Calculated properties

Calculations on LuScO3 (P63/mmc) with vdW-DF-C09 yield a calculated maximum bandgap in the neighbourhood of the Fermi energy of 2.965 eV and a calculated E_LUMO − E_HOMO of 2.965 eV. With HSE06, we obtain for Sb substituting for Ta in Ta2O5 (Pmmn) (25% Sb) a calculated maximum bandgap in the neighbourhood of the Fermi energy of 3.128 eV and a calculated E_LUMO − E_HOMO of 3.128 eV. Experiment gives undoped Ta2O5 (phase not stated) a band gap of 3.85 eV (crystalline). With GFN1-xTB (tight binding), we obtain for GeSi11 (C222, No. 21) a calculated maximum bandgap in the neighbourhood of the Fermi energy of 0.414 eV and a calculated E_LUMO − E_HOMO of 0.414 eV. With HSE06+D3(BJ), we obtain for InGa3Te2Se2 (R3m) a calculated maximum bandgap in the neighbourhood of the Fermi energy of 0.895 eV and a calculated E_LUMO − E_HOMO of 0.895 eV. With PBEsol, we obtain for a mercury-on-gallium substitution (site 7 of 7) in Ga7P4As3 (Cm, No. 8) (on 1 of 14 sublattice sites) a calculated maximum bandgap in the neighbourhood of the Fermi energy of 0.788 eV and a calculated E_LUMO − E_HOMO of 0.000 eV. Calculations on a neutral arsenic self-interstitial in Ga5As4Sb (I-4, No. 82) (supercell size: 40 atoms) with HSE06 yield a calculated maximum bandgap in the neighbourhood of the Fermi energy of 0.475 eV, a calculated E_LUMO − E_HOMO of 0.475 eV, a total magnetic moment per cell of 1 μB and a maximum local spin moment of 0.264 μB. Calculations on a neutral silicon vacancy defect in Li2SiO3 (Cmc21, No. 36) (supercell size: 36 atoms) with LDA yield a calculated maximum bandgap in the neighbourhood of the Fermi energy of 4.082 eV and a calculated E_LUMO − E_HOMO of 0.393 eV. With TM, we obtain for SrGe2 (Pnma, No. 62) a calculated maximum bandgap in the neighbourhood of the Fermi energy of 0.475 eV and a calculated E_LUMO − E_HOMO of 0.475 eV. With PBEsol, we obtain for Rb2PdI2Br4 (I4/mmm, No. 139) a calculated maximum bandgap in the neighbourhood of the Fermi energy of 0.246 eV and a calculated E_LUMO − E_HOMO of 0.246 eV. With r2SCAN, we obtain for MgCu2GeTe4 (I-42m, No. 121) a calculated maximum bandgap in the neighbourhood of the Fermi energy of 0.385 eV and a calculated E_LUMO − E_HOMO of 0.363 eV. With r2SCAN+SOC, we obtain for CaTl2O4 (Cmcm, No. 63) a calculated maximum bandgap in the neighbourhood of the Fermi energy of 0.385 eV and a calculated E_LUMO − E_HOMO of 0.385 eV. Calculations on a sulfur-on-nitrogen substitution in SrHN (Cmcm, No. 63) (on 1 of 16 sublattice sites) with HSE06 yield a calculated maximum bandgap in the neighbourhood of the Fermi energy of 1.635 eV, a calculated E_LUMO − E_HOMO of 1.635 eV, a total magnetic moment per cell of 1 μB and a maximum local spin moment of 0.317 μB.